As2 Hf1 Rh2 Ti1 in P-4m2, no. 115; RPA@r2SCAN; energy of mixing from TiRhAs and HfRhAs in the F-43m structure: 12.52 meV/atom